First-principles data

With PW91, we obtain for orthorhombic InCrO3 (space group No. 33) ((100) biaxial strain, ε_∥ = +2.4%, ε_⊥ = 0) a magnetic moment per atom of 0.60 μB per atom.

With GFN1-xTB (tight binding), we obtain for monoclinic ordered Si0.5Ge0.5 (space group No. 9) a theoretical minimum direct energy gap of 0.321 eV.

Calculations on a 2D sheet of arsenic(III) selenide (As2Se3) with HSE06@PBE yield an ionization potential (IP) of 5.59 eV.

Calculations on orthorhombic Ga3AlP2As2 (space group No. 38) (-1.2% strain applied along the [010] axis) with PBEsol+D3(BJ) (remark: doubtful: it includes the strain energy of another functional's geometry) yield an E_strain of -2.020 meV/atom.